First-principles data

m-hafnium dioxide, (Li$_{\mathrm{i}}$–Sn$_{\mathrm{Hf}}$) defect complex, defect charge of -1 | r2SCAN | Bader atomic charge at a single Hf site (distance to defect centre: 4.3 Å): 2.63 e | Bader atomic charge at a single O site (distance to defect centre: 5.7 Å): -1.35 e